Computed values

crystal; symmetry; case; method; remark; heat of formation [eV atom⁻¹]
orthorhombic magnesium orthostannate; Pbam, orthorhombic; -; PBEsol; -; -2.31
monoclinic Na2LiSe3; Cm, monoclinic; -; PBEsol; -; -0.79
cubic IrCoZnGa; F-43m, cubic; -; r²SCAN; -; -0.24
cubic MgHfNi4; F-43m, cubic; -; LDA; -; -0.46
ZrTiTe4Br4; C2; -; HSE06+D3(BJ); -; -1.05
monoclinic LiCu2VSeS3; Cm, monoclinic; -; LDA; -; -0.80
hexagonal aluminum monoselenide; P63/mmc, hexagonal; -; r2SCAN+D3(BJ); -; -0.33
rhombohedral In2Ga5As6Sb; R3m, rhombohedral; -; PBEsol; -; -0.23
trigonal Be5MgS4Te2; P3m1, trigonal; -; LDA; doubtful: it includes the strain energy of another functional's geometry; -0.85
hexagonal Ti2SiN; P63/mmc, hexagonal; -; HSE06; doubtful: it includes the strain energy of another functional's geometry; -1.29
cubic Cs2RbWBr6; Fm-3m, cubic; -; r2SCAN+D3(BJ); -; -1.42
ScZrIn; I4mm; -; RPA@r2SCAN; doubtful: it includes the strain energy of another functional's geometry; -0.32
orthorhombic ordered Al0.75In0.25O; Amm2, orthorhombic; -; PBEsol+D3(BJ)-ATM; -; -2.13
ScGaCu2O4; P-6m2; 2 + 2 superlattice; PBEsol; -; -1.90
orthorhombic La2RuPtSi6; Amm2, orthorhombic; -; LDA; -; -0.85
tetragonal Hf4Ni4AlGaSb2; I-4, tetragonal; -; SCAN; doubtful: it includes the strain energy of another functional's geometry; -0.77
tetragonal NaTaN2; I-42d, tetragonal; -; LDA; doubtful: it includes the strain energy of another functional's geometry; -1.10
trigonal MoIr2Si2; P-3m1, trigonal; -; r2SCAN+rVV10; -; -0.35
trigonal LaHgO6I; P312, trigonal; -; PBEsol; -; -1.30
BaYPd2P2; P-3m1; -; PBEsol; -; -1.19
LuO2; C2/m; -; PBEsol; -; -3.01
Ti2Rh4Ni2B; I4/mmm; -; r2SCAN+rVV10; -; -0.66
tetragonal Ta2V2WCr; P4mm, tetragonal; -; PET-OMat-S (machine-learned potential); -; -0.01
trigonal W4Mo2C3Si3; P3m1, trigonal; -; r²SCAN; -; -0.08